transition-state theory on HSE06-D3(BJ)//r2SCAN+rVV10 gives the reaction O-H* + WCl5 → O-WCl4* + HCl at a full inhibitor layer of (dimethylamino)trimethylsilane (bound by SiMe3(NMe2) + H* → SiC3H9* + C2H7N; 2.7 per nm²), less one molecule per cell, on amorphous Al2O3 with 7.2 OH per nm² (1.11 nm² cell, gas at 10 Pa) (remark: not checked against measurements; an unconfirmed saddle; one patch of a glass that a learned potential made; the slab has a lower form; with estimated vibrations) an Ea(from adsorbed state, 400 °C) in the Arrhenius rate law of 0.22 eV, a log10 k_fwd (k_fwd in s⁻¹, adsorbed reactant) at 400 °C of 12.2, a log10 kr (reverse reaction, kr in s⁻¹) at 400 °C of 8.2 and a log10 γ (γ = reaction probability per collision) at 400 °C of 0.0.